DFT results

DFT (PBE) predicts that Er2Ti6Fe7In15 intermetallic [C2] has a volume of 18.9 Å3/atom.
CHGNet 0.3.0 (machine-learned potential) predicts that wolframite InTaO4 [P2/c] has a softest optical mode frequency at q = 0 (negative if unstable) of 93.20 1/cm.
PBE+U predicts that NaLaCo2F8 [I422] has a heat of formation of -3.13 eV per atom.
PET-OMat-S (machine-learned potential) predicts that Cu3Sn2Sb2 [Cm] has a K_0 of 68 GPa.